Calculated properties

BLYP gives a 2D sheet of ordered In0.5Al0.5Cl3 an EA of 3.8 eV. TM gives a neutral yttrium antisite on the palladium site (next to 3 Tl and 6 Y) in YPdTl in P31m, #157 (27-atom cell) a DOS within ~0.4 eV of E_F of 0.618 states/eV per atom. r²SCAN-L gives Mg8AuAl2 in Immm a DOS within ~0.4 eV of E_F of 0.347 states/eV per atom. mBEEF gives Ti2HfMoC4 in C2/m, #12 (remark: doubtful: it includes the strain energy of another functional's geometry) an E_form of -0.7 eV per atom. optB88-vdW predicts that Hf2TiSiC4 in P3m1 (remark: doubtful: it includes the strain energy of another functional's geometry) has an E_form of -0.3 eV per atom. HSE06 gives a neutral S vacancy (next to 3 Al and 1 Ga) in a sheet of GaAlS3 (20-atom cell) (remark: doubtful) an EA of 3.7 eV. PBEsol gives the (010) surface of CoNiAs in Pnma (3.5 Å film) an electron work function of 4.7 eV. r2SCAN predicts that the (11-20) surface of Sc4IrCu2In in R-3m (9.3 Å film) has a DOS within ~0.2 eV of E_F of 0.750 states/eV per atom.